Computed values

Q: What does DFT (PBE) give for a selenium atom occupying an arsenic lattice site (1-fold site) in As₃Hg₄Rb [#123] (Se doping level: 16.7%)?
A: The electronic density of states near the Fermi level (within about 0.4 eV) is 0.348 states/eV per atom.